A neutral Se antisite on the S site (SeS) in Hf$_{5}$SSe$_{9}$ (space group P3m1, #156) (60-atom cell) was studied in RS-DDH, where its calculated max. energy gap near E$_{F}$ equals 1.028 eV and its calculated energy of the lowest unoccupied state relative to the highest occupied state equals 1.028 eV.

The (001) facet of Ag-Cu compound Ag$_{4}$Cu$_{3}$ (space group C2/m, #12) (15.1 Å film) was studied in vdW-DF-cx, where its mean density of states in a window of roughly ±0.2 eV centred on E$_{F}$ equals 0.300 states/eV per atom.

Within GGA-PBEsol, the (001) surface of rock-salt ScAs (space group Fm-3m) (10.8 Å film) is found to have a mean density of states in a window of roughly ±0.2 eV centred on E$_{F}$ of 0.137 states/eV per atom.

Within r2SCAN+SOC, the (010) facet of AlIn$_{4}$PSb$_{4}$ (space group Imm2, #44) (11.2 Å film) (remark: doubtful: it includes the strain energy of another functional's geometry) is found to have a γ$_{surf}$ of 0.48 J/m^2.

A Sb substitutional on Se (Sb$_\text{Se}$) in a sheet of zirconium vanadium selenide Zr$_{2}$VSe$_{6}$ (1 in 24) was studied in HSE06, where its mean density of states in a window of roughly ±0.4 eV centred on E$_{F}$ equals 0.052 states/eV per atom, its spin polarization near the Fermi level equals 43.54 %, its total magnetic moment per cell equals 7 Bohr magnetons and its largest on-site spin moment equals 1.835 Bohr magnetons.

Within PET-OMat-S (machine-learned potential), the (10-11) facet of nickel selenide Ni$_{2}$Se$_{3}$ (space group R-3c, #167) (7.5 Å film) is found to have a γ$_{surf}$ of 0.55 J/m^2.

Within mBEEF, the (10-10) facet of NiAs-type barium oxide (space group P6$_{3}$/mmc, #194) (9.7 Å film) (remark: doubtful: it includes the strain energy of another functional's geometry) is found to have a γ$_{surf}$ of 0.59 J/m^2.

A Se substitutional on N (SeN) (next to 4 Hf, 1 Nb and 1 Zr) in hafnium zirconium niobium nitride HfZr$_{3}$NbN$_{5}$ (space group I4mm, #107) (1 in 25) was studied in SevenNet-l3i5 (machine-learned potential), where its substitution energy equals 3.14 eV.

the Co-Pt compound CoPt$_{5}$ (space group Cmmm, #65) was studied in r²SCAN, where its mean density of states in a window of roughly ±0.2 eV centred on E$_{F}$ equals 0.923 states/eV per atom, its spin polarization near the Fermi level equals -12.53 % and its largest on-site spin moment equals 2.327 Bohr magnetons.

Within MACE-MPA-0+D3(BJ) (machine-learned potential), an I substitutional on S (IS) (6-fold site) in barium hafnium sulfide (space group Cmmm, #65) (1 in 18) is found to have a substitution energy of 0.67 eV.

Within AM05, a S substitutional on Sn (SSn) in cubic antiperovskite SnBa$_{3}$O (1 in 7) (remark: doubtful: it includes the strain energy of another functional's geometry) is found to have a substitution energy of -0.53 eV.

A neutral N monovacancy (VN) (next to 3 Al and 1 Ga) in yttrium gallium aluminum nitride YGaAl$_{6}$N$_{8}$ (space group P-42m, #111) (32-atom cell) was studied in r2SCAN+D3(BJ) (remark: doubtful: the moment doesn't fit the electron count, so bands are partly filled on this k-mesh), where its calculated max. energy gap near E$_{F}$ equals 2.000 eV and its calculated energy of the lowest unoccupied state relative to the highest occupied state equals 0.000 eV.

A neutral Al antisite on the Pt site (AlPt) in Sc-Pt-Al compound Sc$_{2}$Pt$_{3}$Al (space group R-3m, #166) (24-atom cell, from the pure elements) was studied in MS0 (remark: doubtful: it includes the strain energy of another functional's geometry), where its defect formation energy equals 1.01 eV.

Within r²SCAN, neutral N at an interstitial site (N$_\text{i}$) in W-Rh compound WRh$_{3}$ (space group C2/m, #12) (32-atom cell) is found to have a mean density of states in a window of roughly ±0.4 eV centred on E$_{F}$ of 0.725 states/eV per atom.

Within WC, the (11-20) facet of TlBa$_{2}$PCl$_{2}$ (space group P-6m2, #187) (6.7 Å film) is found to have a calculated minimum direct energy gap of 0.217 eV.

Within WC, the (110) facet of Nb-Ag compound Nb$_{3}$Ag$_{2}$ (space group I4/mmm, #139) (7.1 Å film) is found to have a mean density of states in a window of roughly ±0.2 eV centred on E$_{F}$ of 0.781 states/eV per atom.

Within GAM, the (11-20) facet of hexagonal nickel nitride (6.8 Å film) is found to have a mean density of states in a window of roughly ±0.2 eV centred on E$_{F}$ of 0.730 states/eV per atom.

Within mBEEF, a neutral Al vacancy defect (12-fold site) in Al8Fe4U (space group C2/m, No. 12) (supercell size: 26 atoms) is found to have a mean density of states in a window of roughly ±0.4 eV centred on E$_{F}$ of 0.714 states/eV per atom, a spin polarization near the Fermi level of -3.24 %, a total magnetic moment per cell of 18.17 Bohr magnetons and a largest on-site spin moment of 2.108 Bohr magnetons.

Mg$_{2}$Hg$_{2}$SSe$_{3}$ (space group Cm, #8) was studied in HSE06, where its lattice parameter a equals 7.372 angstrom, its unit-cell edge length b equals 4.255 angstrom, its unit-cell edge length c equals 13.78 angstrom, its volumetric mass density equals 5.523 g/cm³, its mean NN distance equals 2.566 angstrom and its mean Hg–neighbor distance (4 nearest neighbors) equals 2.632 angstrom.

the Zr-V-Mn compound ZrV$_{6}$Mn$_{2}$ (space group C2/m, #12) was studied in r²SCAN, where its lattice parameter a equals 9.646 angstrom, its unit-cell edge length b equals 2.946 angstrom, its unit-cell edge length c equals 9.123 angstrom, its volumetric mass density equals 6.932 g/cm³, its mean NN distance equals 2.496 angstrom and its conventional unit cell angle β equals 110.6 deg.

Within PET-OMat-S+D3(BJ) (machine-learned potential), Al$_{2}$In$_{2}$NAs$_{3}$ (space group P-4m2, #115) is found to have a mean atomic volume of 22.1 Å³ per atom.

Within PET-OMAD-S (machine-learned potential), the (10-10) facet of Zr-V-Ru compound Zr$_{2}$V$_{3}$Ru (space group P6$_{3}$/mmc, #194) (9.0 Å film) is found to have a γ$_{surf}$ of 2.19 J/m^2.

Within GGA-PBEsol, a Si substitutional on N (SiN) (site 3 of 4) in strontium niobium nitride Sr$_{2}$NbN$_{3}$ (space group C2/c, #15) (1 in 12) is found to have a total magnetic moment per cell of 1 Bohr magnetons and a largest on-site spin moment of 0.242 Bohr magnetons.

The (100) surface of ZrMo2B4 (space group Immm) (7.8 Å film) was studied in HSE06 (remark: doubtful: it includes the strain energy of another functional's geometry), where its γ$_{surf}$ equals 3.33 J/m^2.

Within r2SCAN+SOC, PdAu3In3Sn3 (space group P3m1) (remark: doubtful) is found to have a mean density of states in a window of roughly ±0.4 eV centred on E$_{F}$ of 0.309 states/eV per atom.

Within LDA, the (100) surface of CaTiF6 (space group C2/m) (12.3 Å film) (remark: doubtful: it includes the strain energy of another functional's geometry) is found to have a γ$_{surf}$ of 0.36 J/m^2.

Within GGA-PBEsol, TiMo6 (space group Fmmm) is found to have a mean density of states in a window of roughly ±0.2 eV centred on E$_{F}$ of 0.707 states/eV per atom.

Within r²SCAN, the Ti-Rh-Pt-Ga compound Ti$_{2}$RhPtGa$_{2}$ (space group P-6m2, #187) is found to have a mean density of states in a window of roughly ±0.4 eV centred on E$_{F}$ of 0.598 states/eV per atom.

The (100) surface of Pt4Pd4Bi (space group I4/mmm) (4.2 Å film) was studied in HSE06, where its mean density of states in a window of roughly ±0.2 eV centred on E$_{F}$ equals 0.836 states/eV per atom.

Within GGA-PBEsol, the (110) facet of scandium selenide Sc$_{3}$Se (space group I-4, #82) (7.8 Å film) (remark: doubtful: the result may have an error that comes from the set-up or the analysis) is found to have a work function of 2.97 eV.

Within r2SCAN+D4, Bi substituting for Hg (site 1 of 2) in BeHg3S4 (space group I-42m) (1 in 24) (remark: doubtful) is found to have a substitution energy of 1.00 eV.

Within HSE06, the (001) surface of CuPSe (space group Pnma) (8.0 Å film) is found to have a work function of 5.34 eV.